DFT results

crystal & symmetry & case & functional & surface energy [J/m2] \\
\hline
Ba1 Cd1 O1 Po1 (11-20) surface & P63mc, No. 186 & film thickness 6.7 Å & PBEsol & 0.37 \\
Ca1 F6 Ti1 (001) surface & Fm-3m, No. 225 & film thickness 16.5 Å & HSE06 & 0.29 \\
Ca3 Fe1 N3 (110) surface & Cmcm, No. 63 & film thickness 12.8 Å & PBEsol & 1.39 \\
Cu5 Pd2 Rh1 (100) surface & I4/mmm, No. 139 & film thickness 5.7 Å & r2SCAN & 1.79 \\